Calculated properties

Zr5Se3S (space group Cm) was studied in r²SCAN, where its mean distance from the Zr site to its first shell of neighbours equals 2.874 Å.